First-principles data

RPBE//rev-vdW-DF2 predicts that CH3CH(CH3)CH2C(CH3)CH3(ads) → CH3CH(CH3)CHC(CH3)CH3(ads) + H(ads) on the Ru(10-15) surface has an activation energy from the adsorbed reactant of 0.00 eV.
optB88-vdW//rev-vdW-DF2 gives the reaction CH3Cl* → CH3* + Cl* on Mo(111) (remark: the same calculation in rev-vdW-DF2 missed its lab check) an activation energy from the adsorbed reactant of 0.31 eV and a transition-state energy relative to the gas-phase reactant of -0.33 eV.